Relaxed structures from a DFT study of interstitial H near the interface of ZrO2/SiO2 on Si(001)

They can include metastable forms and reference structures, such as a clean host or a free molecule. Learned potentials proposed many of the starting structures, and made any amorphous part.

A periodic cell (H5O130Si122Zr33, charge -1), relaxed in r2SCAN:
290
Lattice="10.8885 0 0 0 10.8885 0 1.0815 -0.3679 38.1182" pbc="T T T"
O 2.869 2.72 0.191
Si 4.048 3.847 0.303
O 8.323 8.106 0.258
Si 9.473 9.255 0.3
Si 1.608 1.718 0.443
Si 2.009 7.02 0.403
Si 4.108 9.363 0.437
Si 7.214 6.953 0.534
Si 7.529 1.788 0.587
Si 9.2 3.57 0.63
Si 2.842 0.037 1.636
Si 0.256 8.133 1.572
Si 8.499 0.014 1.744
Si 5.692 2.774 1.672
Si 3.046 5.449 1.75
Si 8.327 5.371 1.832
Si 5.642 8.183 1.769
Si 0.117 2.753 1.88
Si 4.287 1.369 2.994
Si 9.799 6.786 3.029
Si 1.543 9.521 3.024
Si 1.574 4.148 3.096
Si 7.043 9.567 3.07
Si 9.796 1.29 3.223
Si 6.938 4.093 3.187
Si 4.352 6.797 3.158
Si 5.641 0.023 4.408
Si 2.943 2.73 4.398
Si 2.924 8.184 4.415
Si 8.415 8.162 4.393
Si 8.361 2.7 4.47
Si 0.23 5.483 4.468
Si 0.27 10.831 4.518
Si 5.658 5.462 4.56
Si 1.619 1.369 5.813
Si 6.991 1.359 5.809
Si 4.261 4.077 5.826
Si 9.745 4.089 5.803
Si 1.579 6.842 5.811
Si 7.069 6.834 5.83
Si 4.296 9.541 5.789
Si 9.745 9.495 5.82
Si 8.373 -0.005 7.141
Si 2.963 0.017 7.186
Si 0.226 2.726 7.158
Si 5.647 2.729 7.164
Si 8.404 5.45 7.19
Si 2.922 5.47 7.161
Si 0.215 8.158 7.19
Si 5.673 8.19 7.164
Si 9.726 1.362 8.503
Si 1.571 4.116 8.519
Si 7.008 4.085 8.524
Si 4.304 6.811 8.519
Si 1.578 9.531 8.525
Si 7.037 9.548 8.532
Si 4.323 1.382 8.551
Si 9.753 6.809 8.565
Si 5.703 0.03 9.896
Si 11.067 -0.017 9.858
Si 8.357 2.711 9.878
Si 2.965 2.788 9.866
Si 5.658 5.449 9.889
Si 11.107 5.446 9.913
Si 2.959 8.184 9.883
Si 8.377 8.18 9.907
Si 1.57 1.387 11.104
Si 9.69 4.089 11.225
Si 1.593 6.826 11.245
Si 4.359 9.544 11.224
Si 7.034 1.366 11.315
Si 4.326 4.112 11.303
Si 6.996 6.821 11.252
Si 9.714 9.543 11.295
Si 2.976 0.094 12.434
Si 11.069 2.664 12.463
Si 2.974 5.525 12.635
Si 8.345 5.467 12.606
Si 11.119 8.181 12.607
Si 8.337 -0.03 12.724
Si 5.686 2.738 12.69
Si 5.685 8.192 12.657
Si 1.536 4.054 13.74
Si 1.674 9.617 13.777
Si 4.285 1.325 13.965
Si 9.789 1.336 13.957
Si 9.737 6.826 13.959
Si 7.015 4.133 14.066
Si 4.258 6.935 14.077
Si 7.005 9.493 14.18
Si 2.628 2.533 15.101
Si 10.947 5.2 15.104
Si 0.56 0.195 15.194
Si 8.734 2.981 15.222
Si 5.848 5.782 15.348
Si 3.283 8.79 15.258
Si 5.103 10.414 15.274
Si 8.244 7.862 15.485
O 1.572 1.402 15.627
O 9.853 4.098 15.694
O 7.066 6.777 15.789
H 0.852 5.835 16.178
O 3.05 3.351 16.435
O 8.187 2.204 16.545
O 11.201 10.261 16.589
H 5.385 -0.043 16.672
O 5.085 5.444 16.742
O 2.498 8.679 16.72
O 8.921 8.142 16.953
Si 1.288 9.386 17.576
O 6.472 3.596 17.863
Si 7.851 2.76 18.036
Si 2.57 3.415 17.987
O 10.008 5.953 17.987
O 1.052 4.03 18.074
Si 5.305 4.681 18.15
Si 9.779 7.544 18.215
O 11.232 8.259 18.238
O 9.215 3.52 18.514
O 2.62 1.931 18.59
O 3.82 4.23 18.656
Si 10.49 4.546 18.669
O 1.959 10.296 18.723
O 7.421 1.555 18.986
O 5.945 5.609 19.3
Si 2.032 0.796 19.571
O 8.991 7.815 19.621
O 11.411 1.277 19.934
O 6.604 10.158 20.027
O 10.738 4.811 20.226
Si 7.483 0.624 20.3
O 9.073 0.317 20.487
Si 6.389 5.279 20.832
O 2.911 0.642 20.903
Si 10.343 1.077 21.114
O 7.836 4.623 21.088
Si 9.199 8.088 21.22
Zr 5.945 8.903 21.402
O 5.294 4.244 21.471
O 6.369 6.761 21.496
O 10.406 9.028 21.534
O 7.014 1.329 21.657
O 3.253 5.837 21.68
O 10.009 2.483 21.91
Zr 9.737 4.543 21.873
O 4.078 8.317 21.895
O 7.875 8.688 22.049
O 9.328 6.679 22.063
O 2.861 3.229 22.191
Si 3.899 4.454 22.231
O 1.51 7.724 22.224
O 10.966 0.332 22.412
Si 2.989 7.243 22.423
O 5.226 10.453 22.591
Zr 3.182 1.119 22.831
O 11.319 4.872 23.2
Zr 11.54 9.275 23.181
Zr 7.607 6.749 23.363
O 2.531 10.037 23.383
Zr 6.497 1.009 23.58
O 4.837 2.085 23.674
O 1.588 1.874 23.784
O 3.854 4.722 23.871
O 6.475 5.142 23.88
Zr 10.413 1.606 24.044
O 8.866 4.909 23.952
O 5.856 7.737 23.99
O 8.389 2.069 24.057
O 3.316 7.281 24.095
Zr 1.896 3.877 24.221
Zr 4.382 9.31 24.197
O 10.664 -0.213 24.838
O 8.768 7.468 24.828
O 11.46 7.868 24.758
O 6.173 10.291 24.836
Zr 10.406 6.035 24.853
Zr 5.03 6.047 25.047
Zr 7.494 3.689 25.083
O 3.71 0.39 25.258
O 10.995 3.167 25.323
O 6.544 1.766 25.628
O 1.395 5.516 25.573
O 5.588 4.119 25.948
H 7.007 8.665 25.901
O 2.733 3.079 25.966
Zr 4.601 2.27 26.14
Zr 2.132 7.353 26.087
O 3.773 8.759 26.125
O 6.662 6.288 26.441
O 3.756 6.056 26.634
O 9.762 5.992 26.716
O 8.716 9.823 26.741
Zr 6.799 10.439 26.769
Zr 8.229 7.64 26.895
Zr 10.583 10.481 26.906
O 7.994 3.734 27.006
O 1.303 9.138 27.01
O 1.552 0.846 27.085
O 9.998 1.531 27.105
Zr 3.07 10.445 27.057
Zr 0.943 2.786 27.211
O 4.836 0.622 27.544
Zr 6.459 4.826 27.935
O 6.561 8.838 28.016
O 5.029 3.205 28.18
O 1.826 6.872 28.183
O 9.963 7.919 28.212
O 7.363 1 28.271
O 10.399 3.927 28.344
Zr 8.87 2.44 28.511
O 2.323 3.73 28.456
Zr 3.239 5.522 28.613
O 7.956 6.117 28.689
Zr 9.902 5.87 28.895
O 5.165 6.205 29.029
O 10.638 10.363 29.036
O 2.825 9.598 29.05
Zr 11.681 8.516 29.158
Zr 5.705 1.627 29.363
O 7.26 3.392 29.544
O 0.87 1.896 29.587
Zr 5.812 8.125 29.678
O 3.73 1.436 30.01
O 5.465 10.435 30.02
O 11.041 6.94 30.324
O 9.214 1.838 30.449
Zr 2.373 2.91 30.375
O 2.899 5.07 30.542
O 7.42 8.036 30.698
Zr 3.605 10.302 30.712
Zr 10.879 0.49 30.779
O 9.53 4.617 30.956
O 4.419 8.384 31.147
O 0.918 9.364 31.087
O 5.83 2.471 31.422
Zr 7.896 3.223 31.551
O 1.973 0.855 31.814
O 1.058 3.659 31.865
Si 10.576 4.468 32.165
Si 7.718 8.359 32.245
O 3.511 3.343 32.279
O 7.068 4.932 32.284
Zr 11.171 7.861 32.35
O 9.874 0.083 32.506
O 2.407 7.184 32.495
O 7.458 9.923 32.538
O 9.181 7.828 32.55
Si 4.843 2.564 32.709
Zr 2.511 5.147 32.657
O 7.794 1.695 32.837
O 11.223 5.788 32.827
O 3.198 9.814 32.935
Si 8.396 0.234 33.13
O 4.277 1.093 33.13
O 6.508 7.571 33.089
Si 2.759 0.461 33.197
O 4.736 5.903 33.213
Zr 4.074 7.937 33.217
O 9.787 3.564 33.301
Si 6.38 5.901 33.343
O 5.451 3.287 34.051
O 11.232 8.692 34.18
O 1.934 0.765 34.524
O 2.404 5.167 34.642
O 7.209 5.759 34.749
O 8.252 0.056 34.76
Si 9.998 3.418 34.943
O 3.395 7.578 35.081
O 11.516 2.858 35.315
O 8.799 2.497 35.491
O 9.667 4.887 35.527
O 9.258 7.441 35.489
O 3.494 2.525 35.559
Si 5.119 2.783 35.574
Si 10.759 8.108 35.591
Si 1.966 1.933 35.65
Si 8.504 6.021 35.699
Si 2.417 6.409 35.67
Si 7.817 1.232 35.77
O 6.204 1.561 35.758
O 11.807 6.944 36.001
O 5.441 3.797 36.823
O 10.807 9.207 36.829
O 1.881 1.238 37.121
O 2.859 5.835 37.137
O 7.878 5.962 37.205
O 8.165 0.759 37.273
H 5.837 9.564 37.343
H 10.781 3.641 37.432
O 4.108 7.856 38.09

A periodic cell (H5O130Si122Zr33, charge -1), relaxed in r2SCAN:
290
Lattice="10.8885 0 0 0 10.8885 0 1.0815 -0.3679 38.1182" pbc="T T T"
O 2.853 2.746 0.194
O 8.307 8.125 0.248
Si 4.032 3.873 0.305
Si 9.449 9.283 0.29
Si 1.587 1.751 0.444
Si 1.991 7.056 0.392
Si 4.096 9.397 0.441
Si 7.185 6.983 0.521
Si 7.504 1.808 0.577
Si 9.177 3.589 0.628
Si 2.819 0.063 1.635
Si 0.234 8.158 1.562
Si 8.473 0.035 1.737
Si 5.671 2.792 1.67
Si 3.021 5.475 1.741
Si 8.297 5.393 1.818
Si 5.623 8.207 1.772
Si 0.092 2.775 1.884
Si 4.267 1.388 2.994
Si 9.777 6.803 3.017
Si 1.522 9.539 3.019
Si 1.555 4.169 3.094
Si 7.026 9.585 3.071
Si 9.774 1.304 3.22
Si 6.92 4.11 3.182
Si 4.331 6.813 3.153
Si 5.62 0.036 4.407
Si 2.922 2.745 4.396
Si 2.902 8.197 4.41
Si 8.396 8.174 4.39
Si 8.34 2.713 4.466
Si 0.205 5.498 4.462
Si 0.248 10.842 4.515
Si 5.636 5.473 4.555
Si 1.599 1.377 5.809
Si 6.972 1.368 5.808
Si 4.243 4.086 5.825
Si 9.726 4.097 5.799
Si 7.05 6.841 5.826
Si 1.559 6.852 5.807
Si 4.277 9.549 5.787
Si 9.727 9.503 5.818
Si 8.353 0 7.138
Si 2.941 0.022 7.184
Si 0.206 2.731 7.155
Si 5.626 2.734 7.163
Si 2.901 5.475 7.158
Si 8.383 5.454 7.187
Si 5.653 8.194 7.161
Si 11.084 8.163 7.188
Si 4.305 1.381 8.549
Si 9.708 1.363 8.501
Si 1.553 4.117 8.516
Si 6.99 4.085 8.523
Si 4.286 6.81 8.517
Si 1.561 9.531 8.525
Si 7.02 9.547 8.529
Si 9.735 6.809 8.562
Si 5.685 0.024 9.893
Si 11.046 -0.021 9.857
Si 8.337 2.707 9.878
Si 2.945 2.785 9.862
Si 5.639 5.446 9.89
Si 11.087 5.442 9.911
Si 2.941 8.18 9.883
Si 8.358 8.175 9.905
Si 1.551 1.381 11.1
Si 9.672 4.083 11.224
Si 1.575 6.818 11.244
Si 4.348 9.533 11.224
Si 7.017 1.357 11.315
Si 4.308 4.101 11.301
Si 6.982 6.812 11.254
Si 9.695 9.534 11.296
Si 2.961 0.085 12.423
Si 11.046 2.652 12.461
Si 2.953 5.509 12.632
Si 8.33 5.456 12.612
Si 11.098 8.168 12.607
Si 8.317 -0.043 12.727
Si 5.668 2.725 12.689
Si 5.673 8.177 12.662
Si 1.515 4.036 13.737
Si 1.664 9.603 13.762
Si 4.269 1.305 13.961
Si 9.773 1.319 13.958
Si 9.725 6.811 13.97
Si 7.006 4.109 14.067
Si 4.249 6.905 14.073
Si 6.992 9.476 14.191
Si 2.611 2.512 15.092
Si 10.929 5.175 15.11
Si 0.55 0.173 15.184
Si 8.716 2.952 15.236
Si 3.268 8.757 15.236
Si 5.839 5.752 15.349
Si 5.08 10.391 15.273
Si 8.232 7.841 15.504
O 1.555 1.382 15.632
O 9.835 4.073 15.703
O 7.047 6.759 15.789
H 0.837 5.803 16.185
O 3.042 3.344 16.415
O 8.168 2.171 16.56
O 11.182 10.218 16.566
H 5.349 -0.065 16.674
O 2.465 8.609 16.685
O 5.101 5.394 16.752
O 8.894 8.094 16.987
Si 1.27 9.333 17.543
O 6.47 3.541 17.917
Si 2.576 3.38 17.971
O 10.012 5.907 18.002
Si 7.855 2.709 18.064
O 1.057 3.983 18.081
Si 5.306 4.638 18.163
Si 9.771 7.495 18.236
O 11.216 8.225 18.238
O 2.651 1.881 18.538
O 9.227 3.468 18.517
O 3.817 4.191 18.657
Si 10.495 4.497 18.675
O 1.972 10.244 18.669
O 7.456 1.508 19.037
O 5.93 5.573 19.322
Si 2.072 0.739 19.512
O 9.007 7.741 19.661
O 0.578 1.238 19.911
O 6.66 10.076 20.014
O 10.739 4.749 20.236
Si 7.552 0.525 20.313
O 9.15 0.216 20.454
O 2.987 0.546 20.817
Si 6.395 5.182 20.834
O 7.839 4.51 21.047
Si 10.408 0.992 21.091
Si 9.204 7.985 21.269
Zr 5.974 8.797 21.364
O 5.316 4.127 21.462
O 6.393 6.636 21.553
O 10.397 8.93 21.616
O 7.121 1.173 21.716
O 3.266 5.708 21.715
O 4.119 8.185 21.821
O 10.034 2.379 21.9
Zr 9.716 4.432 21.858
O 2.882 3.108 22.142
O 9.326 6.567 22.096
O 7.871 8.579 22.076
Si 3.924 4.323 22.23
O 1.551 7.635 22.23
O 11.088 0.259 22.367
Si 3.033 7.143 22.415
O 5.347 10.275 22.638
Zr 3.203 0.998 22.743
O 11.307 4.777 23.154
Zr 0.717 9.202 23.19
O 2.622 9.946 23.34
Zr 7.592 6.618 23.403
Zr 6.609 0.811 23.628
O 4.897 1.903 23.609
O 1.674 1.766 23.791
O 3.895 4.524 23.89
O 6.476 4.985 23.924
Zr 10.47 1.51 24.031
O 8.872 4.836 23.973
O 8.448 1.955 24.086
O 3.38 7.159 24.068
O 5.892 7.605 24.085
Zr 1.869 3.801 24.186
Zr 4.436 9.183 24.248
Zr 10.453 5.998 24.77
O 8.779 7.439 24.815
O 11.48 7.836 24.771
O 10.738 10.596 24.821
O 6.298 10.082 24.965
Zr 7.529 3.585 25.138
Zr 5.033 5.917 25.082
O 3.837 0.236 25.251
O 11.015 3.056 25.299
O 1.415 5.453 25.474
O 6.571 1.662 25.599
Zr 4.521 2.24 25.79
O 2.694 3.054 25.958
O 5.601 4.01 26.075
Zr 2.122 7.276 26.149
O 3.686 8.66 26.084
O 6.739 6.285 26.408
O 8.671 9.807 26.532
O 3.751 5.984 26.626
O 9.88 5.968 26.668
Zr 8.407 7.598 26.858
Zr 10.577 10.409 26.908
Zr 6.786 10.567 26.883
O 8.014 3.746 27.031
O 1.362 9.132 27.044
O 1.56 0.782 27.058
O 9.978 1.459 27.134
Zr 3.166 10.416 27.083
Zr 0.984 2.706 27.238
O 4.576 1.247 27.543
H 5.043 9.825 27.609
O 6.924 8.704 27.821
Zr 6.545 4.985 28.025
O 10.066 7.961 28.088
O 1.839 6.81 28.188
O 7.251 1.123 28.268
O 10.417 3.898 28.334
Zr 8.899 2.46 28.518
O 2.275 3.756 28.456
O 4.925 3.856 28.704
Zr 3.415 5.473 28.66
O 8.133 6.137 28.671
Zr 10.067 5.862 28.85
O 5.209 6.536 28.935
O 10.633 10.34 29.031
Zr 0.888 8.54 29.148
O 2.853 9.65 29.094
Zr 5.583 1.926 29.323
O 7.306 3.448 29.543
Zr 5.734 8.483 29.451
O 0.871 1.888 29.561
O 5.428 -0.259 29.896
O 3.716 1.573 30.109
O 11.058 6.995 30.296
O 9.216 1.845 30.444
Zr 2.315 2.998 30.379
O 2.822 5.16 30.539
O 7.283 8.227 30.558
Zr 10.871 0.496 30.77
Zr 3.604 10.427 30.751
O 9.561 4.644 30.936
O 4.471 8.572 31.145
O 0.948 9.407 31.078
O 5.843 2.547 31.437
Zr 7.909 3.264 31.553
O 1.927 0.912 31.83
O 1.05 3.714 31.907
Si 7.651 8.447 32.106
Si 10.569 4.532 32.179
O 3.513 3.444 32.254
O 7.077 4.977 32.265
Zr 11.128 7.928 32.323
O 9.13 7.918 32.369
O 9.856 0.087 32.49
O 2.406 7.263 32.454
O 7.41 9.997 32.499
Si 4.825 2.643 32.698
Zr 2.511 5.231 32.654
O 7.814 1.748 32.844
O 11.199 5.869 32.822
O 6.502 7.623 32.994
O 3.173 9.889 32.956
Si 8.378 0.268 33.113
O 4.236 1.174 33.106
Si 2.721 0.53 33.211
O 4.726 5.968 33.173
Zr 4.077 8.013 33.159
O 9.765 3.635 33.309
Si 6.373 5.969 33.292
O 5.429 3.345 34.053
O 11.167 8.749 34.153
O 1.9 0.831 34.537
O 2.393 5.235 34.632
O 8.228 0.085 34.744
O 7.178 5.841 34.716
Si 9.973 3.471 34.949
O 3.399 7.646 35.047
O 11.495 2.928 35.324
O 8.788 2.527 35.487
O 9.621 4.933 35.54
O 9.234 7.486 35.468
O 3.475 2.579 35.564
Si 5.103 2.829 35.57
Si 2.419 6.488 35.646
Si 10.73 8.16 35.574
O 6.186 1.602 35.74
Si 1.942 1.999 35.66
Si 8.463 6.077 35.683
Si 7.798 1.264 35.754
O 11.803 7.018 35.974
O 5.43 3.828 36.829
O 10.772 9.25 36.821
O 1.854 1.293 37.125
O 2.847 5.897 37.113
O 7.829 6.022 37.186
O 8.14 0.787 37.259
H 10.764 3.658 37.433
H 5.831 9.599 37.352
O 4.096 7.892 38.095

A periodic cell (H5O130Si122Zr33, charge +1), relaxed in r2SCAN:
290
Lattice="10.8885 0 0 0 10.8885 0 1.0815 -0.3679 38.1182" pbc="T T T"
O 2.866 2.748 0.145
O 8.327 8.131 0.201
Si 4.043 3.874 0.311
Si 9.465 9.292 0.303
Si 1.603 1.757 0.45
Si 2.005 7.062 0.421
Si 4.102 9.397 0.437
Si 7.205 6.997 0.523
Si 7.519 1.823 0.613
Si 9.19 3.598 0.637
Si 2.833 0.067 1.635
Si 0.246 8.167 1.577
Si 5.678 2.802 1.685
Si 8.488 0.039 1.75
Si 8.312 5.407 1.819
Si 3.039 5.477 1.752
Si 5.637 8.217 1.768
Si 0.112 2.786 1.883
Si 4.276 1.394 3.002
Si 9.787 6.812 3.027
Si 1.538 9.551 3.027
Si 1.569 4.175 3.103
Si 7.037 9.591 3.077
Si 9.794 1.314 3.223
Si 6.933 4.126 3.187
Si 4.352 6.822 3.156
Si 5.633 0.045 4.412
Si 2.934 2.752 4.405
Si 2.919 8.206 4.412
Si 8.407 8.183 4.398
Si 0.264 -0.035 4.523
Si 8.356 2.725 4.466
Si 0.22 5.508 4.469
Si 5.652 5.485 4.564
Si 1.613 1.387 5.819
Si 6.987 1.381 5.808
Si 4.258 4.096 5.829
Si 9.74 4.107 5.803
Si 1.575 6.863 5.81
Si 7.064 6.853 5.835
Si 9.74 9.514 5.823
Si 4.291 9.558 5.792
Si 8.367 0.012 7.14
Si 2.957 0.031 7.189
Si 0.219 2.743 7.161
Si 5.642 2.744 7.166
Si 2.915 5.486 7.161
Si 8.398 5.464 7.192
Si 0.211 8.174 7.191
Si 5.666 8.206 7.167
Si 9.722 1.374 8.505
Si 1.568 4.129 8.519
Si 7.004 4.096 8.527
Si 4.299 6.821 8.521
Si 1.575 9.541 8.529
Si 7.033 9.561 8.531
Si 4.321 1.391 8.552
Si 9.751 6.821 8.566
Si 5.699 0.035 9.898
Si 11.06 -0.009 9.859
Si 8.351 2.719 9.881
Si 2.96 2.796 9.863
Si 5.652 5.457 9.891
Si 11.104 5.455 9.913
Si 2.954 8.19 9.887
Si 8.372 8.19 9.905
Si 1.568 1.391 11.101
Si 9.689 4.096 11.223
Si 1.589 6.83 11.25
Si 4.359 9.544 11.227
Si 7.032 1.368 11.317
Si 4.322 4.113 11.302
Si 6.995 6.828 11.251
Si 9.709 9.547 11.298
Si 2.973 0.095 12.429
Si 11.064 2.665 12.46
Si 2.967 5.519 12.635
Si 8.347 5.474 12.603
Si 11.111 8.183 12.61
Si 8.331 -0.03 12.73
Si 5.681 2.736 12.689
Si 5.684 8.189 12.663
Si 1.531 4.046 13.744
Si 1.675 9.615 13.772
Si 4.284 1.315 13.964
Si 9.791 1.334 13.958
Si 9.736 6.825 13.97
Si 7.022 4.129 14.053
Si 4.26 6.916 14.077
Si 7.001 9.491 14.19
Si 2.624 2.516 15.092
Si 10.943 5.191 15.107
Si 0.563 0.189 15.19
Si 8.737 2.983 15.214
Si 3.281 8.767 15.242
Si 5.858 5.764 15.341
Si 5.091 10.402 15.278
Si 8.235 7.854 15.492
O 1.571 1.392 15.659
O 9.852 4.093 15.73
O 7.057 6.77 15.813
H 0.846 5.818 16.191
O 3.063 3.338 16.431
O 8.17 2.21 16.543
O 11.193 10.238 16.586
H 5.359 -0.055 16.682
O 2.477 8.618 16.703
O 5.13 5.384 16.755
O 8.898 8.111 16.99
Si 1.278 9.34 17.541
Si 7.864 2.714 18.042
Si 2.586 3.386 17.971
O 6.463 3.523 17.989
O 10.016 5.918 18.019
O 1.061 3.977 18.098
Si 5.304 4.636 18.16
Si 9.777 7.51 18.218
O 11.217 8.245 18.264
O 2.666 1.899 18.585
O 9.219 3.477 18.553
O 3.814 4.209 18.676
Si 10.498 4.5 18.652
O 1.975 10.24 18.697
O 7.507 1.473 18.993
O 5.921 5.573 19.34
Si 2.062 0.742 19.509
O 9.002 7.737 19.665
O 11.45 1.242 19.911
O 6.661 10.071 20.012
O 10.737 4.754 20.234
Si 7.548 0.532 20.281
O 9.13 0.213 20.527
Si 6.361 5.171 20.843
O 2.942 0.552 20.857
Si 10.409 0.999 21.093
O 7.817 4.545 21.138
Si 9.186 7.986 21.255
Zr 5.957 8.778 21.309
O 5.286 4.115 21.486
O 6.325 6.629 21.576
O 10.352 8.954 21.642
O 7.062 1.21 21.664
O 3.25 5.718 21.746
Zr 9.731 4.449 21.832
O 10.041 2.382 21.928
O 4.116 8.2 21.988
O 9.331 6.586 22.125
O 7.827 8.556 22.064
O 2.832 3.113 22.187
Si 3.891 4.316 22.239
O 1.52 7.628 22.249
O 11.111 0.271 22.375
Si 2.995 7.135 22.463
O 5.342 10.267 22.603
Zr 3.138 0.989 22.764
O 11.296 4.793 23.2
Zr 0.676 9.197 23.189
Zr 7.572 6.598 23.368
O 2.576 9.93 23.364
Zr 6.574 0.823 23.549
O 4.875 1.916 23.629
O 1.629 1.78 23.84
O 3.867 4.519 23.908
O 6.467 4.972 23.94
Zr 10.443 1.505 24.008
O 8.859 4.835 23.995
O 8.416 1.951 24.055
O 3.32 7.141 24.133
O 5.869 7.567 24.135
Zr 1.845 3.801 24.213
Zr 4.435 9.162 24.198
Zr 10.415 5.994 24.81
O 11.441 7.813 24.781
O 10.632 10.579 24.825
O 8.694 7.415 24.864
O 6.252 10.109 24.925
Zr 7.537 3.569 25.095
Zr 5.011 5.893 25.07
O 3.742 0.277 25.189
O 10.969 3.057 25.322
O 6.578 1.648 25.594
O 1.371 5.441 25.555
Zr 4.517 2.178 25.772
O 2.703 3.015 25.999
O 5.61 3.977 26.075
Zr 2.118 7.291 26.119
O 3.713 8.721 26.123
O 6.632 6.303 26.498
O 8.593 9.734 26.616
O 3.767 6.02 26.652
O 9.758 5.98 26.699
Zr 6.821 -0.204 26.8
Zr 8.302 7.562 26.876
Zr 10.52 10.377 26.904
O 1.475 0.756 27.002
O 8.012 3.703 27.02
O 1.301 9.104 27.016
Zr 3.059 10.443 27.026
O 9.921 1.426 27.15
Zr 0.914 2.7 27.217
O 4.708 0.923 27.474
O 6.407 8.915 27.718
H 5.17 6.982 27.902
Zr 6.567 4.817 27.973
O 9.976 7.945 28.124
O 1.794 6.783 28.161
O 7.254 1.123 28.318
O 10.387 3.906 28.325
O 2.218 3.713 28.458
Zr 8.917 2.441 28.581
Zr 3.277 5.392 28.618
O 4.909 3.782 28.677
O 8.026 6.147 28.683
O 5.139 6.656 28.825
Zr 9.976 5.869 28.895
O 2.877 9.636 29.008
O 10.617 10.312 29.033
Zr 0.858 8.51 29.129
Zr 5.596 1.875 29.382
O 0.844 1.864 29.555
O 7.317 3.438 29.558
Zr 5.839 8.628 29.655
O 5.418 -0.267 29.943
O 3.68 1.512 30.026
O 11.044 6.993 30.286
Zr 2.301 2.953 30.402
O 9.226 1.823 30.479
O 2.871 5.129 30.518
O 7.475 8.302 30.57
Zr 3.484 10.383 30.739
Zr 10.872 0.466 30.781
O 9.57 4.652 30.921
O 1.059 9.401 31.038
O 4.439 8.563 31.126
O 5.848 2.492 31.433
Zr 7.928 3.247 31.608
O 1.94 0.91 31.816
O 1.057 3.707 31.896
O 3.529 3.406 32.228
Si 10.579 4.538 32.173
O 7.057 4.948 32.246
Si 7.75 8.426 32.168
O 9.209 7.867 32.426
Zr 11.21 7.928 32.364
O 9.879 0.047 32.49
O 2.444 7.237 32.457
O 7.454 9.957 32.572
Si 4.835 2.607 32.712
Zr 2.545 5.203 32.688
O 7.832 1.711 32.841
O 11.241 5.864 32.805
O 6.53 7.59 32.929
O 3.139 9.865 32.931
O 4.243 1.132 33.084
Si 8.416 0.247 33.163
Si 2.724 0.515 33.221
O 4.74 5.965 33.18
Zr 4.083 8.001 33.224
O 9.752 3.643 33.282
Si 6.39 5.948 33.296
O 5.441 3.326 34.041
O 11.213 8.755 34.156
O 1.893 0.824 34.527
O 2.418 5.233 34.635
O 7.21 5.845 34.694
O 8.285 0.094 34.781
Si 9.98 3.479 34.95
O 3.398 7.631 35.048
O 11.507 2.929 35.276
O 9.248 7.507 35.432
O 8.778 2.55 35.458
O 3.482 2.569 35.514
O 9.649 4.956 35.498
Si 5.113 2.817 35.582
Si 10.742 8.173 35.591
O 6.199 1.587 35.714
Si 1.948 1.997 35.663
Si 8.489 6.094 35.686
Si 2.416 6.471 35.684
Si 7.814 1.276 35.785
O 11.799 7.001 35.94
O 5.444 3.827 36.815
O 10.808 9.257 36.818
O 1.863 1.299 37.116
O 2.847 5.893 37.13
O 7.853 6.031 37.172
O 8.158 0.817 37.277
H 5.828 9.594 37.337
H 10.745 3.64 37.417
O 4.104 7.889 38.073
